LDA (VWN) run on NiSe2 (nickel diselenide) in P6_3/mmc (remark: doubtful: it includes the strain energy of another functional's geometry) finished: ΔE relative to the pyrite structure = 152.3 meV atom⁻¹
DFT-LDA run on RuSe2 (ruthenium diselenide) in P-3m1 (remark: doubtful: it includes the strain energy of another functional's geometry) finished: ΔE relative to the pyrite structure = 335.1 meV atom⁻¹